Calculated properties

BEEF-vdW gives tetragonal Mg-Zn compound Mg5Zn4 (100) in I4/mmm, no. 139 (slab thickness = 8.7 Å) (remark: doubtful) an electronic density of states near the Fermi level (within about 0.2 eV) of 0.480 states/eV per atom. DFT-r2SCAN predicts that a neutral Hf-on-Ni antisite in Hf4NiGe in I422 (24-atom cell) has an electronic density of states near the Fermi level (within about 0.4 eV) of 0.945 states/eV per atom.